## VNbO4 in No. 51, spin-restricted
PBEsol results
calculated band-gap energy: 0.00 eV